DFT results

SnHg3Se2Te2 (space group C2/m) by MACE-MPA-0 (machine-learned potential) => formation energy -0.2 eV/atom